Simulation summary

At the GGA-PBE level, Ge2 S1 Se1 (space group R-3m) shows a ρ of 5.001 g/cm3, an average nearest-neighbor distance of 2.752 Å, a lattice parameter along the a axis of 3.919 Å, a c-axis lattice parameter of 19.19 Å and a Ge-site bond length averaged over the 6 nearest neighbours of 2.771 Å.
At the GGA-PBEsol level, the Fe-Co compound Fe5Co3 (space group Im-3m) ((111) in-plane biaxial strain of -1.5%) shows a net magnetization of 2.3 μB per atom.
According to HSE03, Cu4TiS4 (space group I-42m) (at 20 GPa) has a theoretical direct gap Eg,dir of 2.551 eV.
At the PET-MAD-S 1.6 (machine-learned potential) level, Pb2HfSnO6 (space group P4/mmm) shows an atomic volume of 14 Å3/atom.
At the WC level, ZrNiGe2 (space group Immm) shows a density of electronic states g(E) within roughly 0.2 eV on either side of the Fermi level of 0.568 states/eV per atom and a mean magnitude of the group velocity on the Fermi surface of 4.151 10⁵ m/s.
At the DFT-LDA level, S1 Sn3 Te7 W1 (space group Pm) (in the WMo3STe7 lattice) shows a density of electronic states g(E) within roughly 0.4 eV on either side of the Fermi level of 0.498 states/eV per atom.
According to GGA-PBEsol, the Na-Cd compound NaCd (space group Pmmn) (+2.4% strain along the [100] axis, no transverse cell relaxation) has an average nearest-neighbor distance of 3.153 Å, a min. Na–1NN distance of 3.153 Å and a distance from Na to its farthest first-shell neighbor of 3.485 Å.
At the MS2 level, the magnesium manganese oxide Mg4MnO5 (space group R-3m) (+1.6% uniaxial strain parallel to [0001]) shows a maximum spin magnetic moment on a single atom of 4.484 Bohr magnetons.
At the r2SCAN meta-GGA level, ZrTaCo6Al4 (space group Pmm2) shows a net magnetization of 0.3 μB per atom.
At the GGA-PBEsol level, Bi2 Hf4 K1 Na1 O12 (space group Pmm2) ((100) in-plane biaxial strain of -0.5%) shows an atomic volume of 14 Å3/atom.
According to GGA-PBE, Zr3Sc (space group Pm-3m) has an atomic volume of 23 Å3/atom.
At the rev-vdW-DF2 level, Br1 Cl3 Ni2 (space group C2/m) ((001) in-plane biaxial strain of +3%) shows a distance from Ni to its farthest first-shell neighbor of 2.531 Å and a strain component in the direction normal to (001) of -2.119 %.